Computed values

- Ti2Cr6C4AsP3 (Cm): DFT-HSE06 theoretical band gap Eg 0.0 eV
- Ba3SnO4 (Amm2): DFT-r2SCAN photon energy at which the absorption coefficient reaches 10 μm⁻¹ 3.053 eV, optical reflectivity at a wavelength of 589 nm 16.23 %, n at 589 nm 2.349, imaginary part of the refractive index at 589 nm 0.000, n at 193 nm 2.087, imaginary part of the refractive index at 193 nm 0.902
- La2CoAuC (P4/mmm): PBEsol+DMFT theoretical band gap Eg 0.0 eV
- V3W5 (Im-3m), +2.4% uniaxial strain along [111]: DFT-r2SCAN unit-cell edge length a 6.214 Å, theoretical density 14.85 g/cm3, avg. NN distance rNN 2.671 Å, shortest bond length from V to its first coordination sphere 2.671 Å, longest V bond length in the first coordination shell 2.748 Å, average transverse strain -0.835 %
- AgSeO2F (P21/m): DFT-HSE06 theoretical smallest direct gap 3.926 eV
- MgSnZnSe3 (P3m1): PET-OMat-S (machine-learned potential) volume per atom 23 A^3/atom
- InBi (P-6m2): DFT-r2SCAN (remark: doubtful: the k-mesh, or the interpolation on it, may be too coarse) c 5.962 Å
- InAl3BAs5 (R3m): DFT-r2SCAN optical reflectivity at a wavelength of 589 nm 31.96 %, n at 589 nm 3.579, imaginary part of the refractive index at 589 nm 0.275, n at 193 nm 1.433, imaginary part of the refractive index at 193 nm 2.741